First-principles data

DFT-PBEsol predicts that orthorhombic magnesium germanium nitride (100) (thickness t = 8.3 Å) has an ionization potential of 4.9 eV.
DFT-HSE06 predicts that tetragonal Ga1 In4 Sb5 (100) [I-4m2, tetragonal] (thickness t = 9.3 Å) has an ionization potential of 4.9 eV.
DFT-PBE gives rhombohedral Cd2 S1 Se1 (11-20) [R-3m, rhombohedral] (thickness t = 3.9 Å) an ionization potential of 5.3 eV.
DFT-HSE06 predicts that monoclinic S1 Sn2 Te1 (010) [Cm, monoclinic] (thickness t = 8.5 Å) has an ionization potential of 4.8 eV.
DFT-PBE gives rhombohedral In2 P1 Sb1 (11-20) [R3m, rhombohedral] (thickness t = 8.9 Å) an ionization potential of 4.8 eV.
Measurements on SiO2 (amorphous) find an ionisation energy of 9.4 eV. PBE+D3(BJ) predicts that the (110) surface of stishovite (silicon dioxide) (thickness t = 12.0 Å) has an ionization potential of 8.0 eV.
HSE06@PBE gives a 2D slab of r-boron nitride [R3m, rhombohedral] (2L) (remark: doubtful) an ionization potential of 6.5 eV.
DFT-r2SCAN gives the (001) surface of monoclinic hafnium diselenide (HfSe2) [P21/c, monoclinic] (thickness t = 12.9 Å) an ionization potential of 5.6 eV.